Calculated properties

Within ωB97M-V/SMD//B3LYP-D4, the first intermediate in the aqueous cleavage of the Si-N bond of Si(NH2)3-NHSiF3 (a cluster model of silicon nitride) by HF with H3O⁺ (3 further explicit waters, etchant at 1 mol/L, its parts already together, associative path; at this point: adduct) is found to have a Wiberg bond order (WBO) of the silicon–nitrogen bond to the leaving group of 0.68 and a Si-F Wiberg bond order (new bond) of 0.42. Within optB88-vdW//rev-vdW-DF2, the dissociation of adsorbed HCOOH into COOH* and H* on Ru(10-15) bearing 1.2 2,3-dimethyl-1,3-butadiene per nm² (1.69 nm² cell, dmbd: 2,3-dimethylbutadiene) (remark: the same calculation in rev-vdW-DF2 missed its lab check on clean surfaces' barriers; any barrier to entering the layer is left out) is found to have a saddle-point energy with respect to the gaseous reactant of -0.88 eV. Within a mean-field microkinetic model on optB88-vdW//rev-vdW-DF2 (worse than guessing on published processes), TiSi growth by thermal ALD from sequential pulses of TiI4 and SiH3N(CH3)2 on Si-terminated TiSi(210) (indexed with b < c < a) (doses: 10 Pa for 2 s then 100 Pa for 10 s, with 5 s purges) (remark: this model missed its lab check; some by-products' volatility is assumed; saturation is unsure, as dense layers rebuild the surface; no growth of TiSi; that may be false, as this functional puts deposition too far uphill) is found to have a net Si GPC at 100 °C of 0.00 atoms/nm², a net Ti GPC at 100 °C of 0.00 atoms/nm², a net Si GPC at 200 °C of 0.00 atoms/nm² and a net Ti GPC at 200 °C of 0.00 atoms/nm². InGaZnO4:Ce (R3m) at a doping concentration of 7.7×10²⁰ cm⁻³ (6.25% of Ga replaced) (layered Ga/Zn ordering, periodically repeated neutral impurities, r2SCAN lattice of the pure host crystal, spin-orbit coupling not included) was studied in DFT (r2SCAN) (remark: not checked against measurements; its carriers are neither clearly free nor bound), where its calculated doped-minus-undoped band gap difference using the host-like band edges equals 0.066 eV.